## K1 O3 Pd2 in R-3m, under biaxial strain of +1% in the (0001) plane, other dimensions fixed
DFT-PBEsol results
calculated smallest direct gap: 0.504 eV